| compound | case | theory | remark | result |
|---|---|---|---|---|
| CuCl(110) | ligand transfer Cl* + Si(CH3)3(NMe2) → NMe2* + SiCl(CH3)3, which hands NMe2 to a top Cu atom (originally bonded to 3 Cl), 1.60 nm² cell | HSE06-D3(BJ)//r²SCAN+rVV10 | r2SCAN+rVV10 missed its lab check on barriers; other bonds change too; the product has a lower form; the whole slab distorted, so it may not be the real surface | highest overall barrier between any state and a later state, with the desorption step counted 3.42 eV |
| 2×1-reconstructed Ge(001), otherwise H-terminated | reaction GeCl3* + H* → GeCl2* + HCl(g) (elimination from an adsorbed fragment; the group's Cl leaves with the other site's H) at neighbouring atoms of two dimers in one row (Ge-GeCl3 and Ge-H), slab model with a 2.56 nm² lateral cell | rev-vdW-DF2//r²SCAN+rVV10 | not checked against measurements; the path ends above the lowest product, and the step's own rise may be far lower; the path's product lies well above the lowest | energetic span δE, max(Ej − Ei) with state j after state i, desorption included 1.91 eV |
| N in-diffusion at Al-terminated Al3Ti(110) | initial state: most stable subsurface site down to 2.15 Å, final state: most stable site 2.15–5 Å deep, moving atom: the most weakly adsorbed of 4 N per cell (5.7 nm⁻²), others remain adsorbed | r²SCAN+rVV10 on rescaled rev-vdW-DF2 geometries | not checked against measurements; a lower route may have been missed | overall electronic energy barrier (w/o ZPVE) 1.27 eV |
| bare RuO2(110) | etch step *OH + *OH → *O + H2O(g) (H2O forming from OH and a neighbouring OH; once the site has reacted with 2 HBr), 1.18 nm² cell | r²SCAN+rVV10 | not checked against measurements; a better way to the gas may need less; r2SCAN+rVV10's magnetism here may be an artefact; the initial surface may have a lower form | highest overall barrier between any state and a later state, with the desorption step counted 3.14 eV |
| outward diffusive transport of chlorine at the aluminum termination of θ-CuAl2(001) | 1.4 Cl atoms/nm², from the lowest-energy site at a depth of 2.15–5 Å to the lowest-energy site within 2.15 Å below the surface | rev-vdW-DF2 | not checked against measurements; metastable, as a structure with a displaced host atom lies lower | overall electronic energy barrier (w/o ZPVE) 0.64 eV; zero-point energy correction to the barrier -0.01 eV; rate prefactor ν at 300 °C 4.4e+12 s⁻¹ |
| α-phase Al2O3(0001) surface after hydroxylation, with an areal density of bridging OH of 15.3 nm⁻² | reaction O-H* + MgCp2 → O-Mg(C5H5)* + CpH (first ligand exchange), slab model with a 1.37 nm² lateral cell | rev-vdW-DF2//r²SCAN+rVV10 | r2SCAN+rVV10 missed its lab check on barriers; a higher saddle may lie on the way; the path ends above the lowest product, and the step's own rise may be far lower | energetic span δE, max(Ej − Ei) with state j after state i, desorption included 0.85 eV |
| hydroxylated β-Ga2O3(010), with 5.8 terminal OH and 5.8 bridging OH per nm² | etch step *Ga + *OH + HI(g) → *Ga-I + H2O(g) (HI turning OH into H2O), 1.37 nm² cell | rev-vdW-DF2//r²SCAN+rVV10 | not checked against measurements; a barrierless path may exist; a better way to the gas may need less; a higher saddle may lie on the way; the saddle covers only a later part of the step | maximum energy increase from any state to any later state along the reaction path, counting desorption 1.22 eV |
| inward diffusion of O at the Si-terminated C49-TiSi2(021) surface | axes a < c < b, the most weakly bound atom of an adsorbed layer of 4.9 O atoms/nm² (4 per cell), with the others left on the surface, from its most stable site up to 2.37 Å deep to that 2.37 to 4.73 Å deep | r²SCAN+rVV10 on rescaled rev-vdW-DF2 geometries | not checked against measurements; the real surface would probably be partly covered by its own adatoms | overall electronic energy barrier (w/o ZPVE) 1.93 eV |